DFT results

Zr8V (No. 139) by PBEsol+DMFT → theoretical band-gap energy 0.00 eV
CS2 (Pbcn), at 6 GPa by HISS → theoretical band-gap energy 2.77 eV
Ag7Al (No. 47) by PBEsol → theoretical band-gap energy 0.00 eV
CoAgInSb (No. 31) by PBEsol+DMFT → theoretical band-gap energy 0.00 eV
RaCrS2 (P4/nmm), +4.5% biaxial strain in the (001) plane by TASK → theoretical band-gap energy 0.00 eV
IrSbP (No. 14) by r2SCAN → theoretical band-gap energy 1.08 eV
Ta2MnRu (No. 123) by SOGGA → theoretical band-gap energy 0.00 eV
CsMg2Pb2As3 (No. 47) by r2SCAN → theoretical band-gap energy 0.00 eV